With LDA, we obtain for CaGaSbS in #160 (remark: doubtful: it includes the strain energy of another functional's geometry) an enthalpy of formation of -0.93 eV/atom.